compound & space group & functional & remark & Ge$_3$Si$_3$N$_8$–Hf$_3$Si$_3$N$_8$ mixing energy (Imm2 endmembers as reference) [meV/atom] \\
\hline
monoclinic Ge$_2$HfN$_8$Si$_3$ & Cm & PBEsol & doubtful: it includes the strain energy of another functional's geometry & 69.24 \\